Simulation summary

| formula | space group | method | remark | highest optical phonon frequency at Γ [1/cm] |
|---|---|---|---|---|
| ZrTeO4 | Cmmm | PBEsol | without LO-TO splitting | 680 |
| NiPtGeSi | Pmn2₁ | PET-OMat-S (machine-learned potential) | without LO-TO splitting | 429 |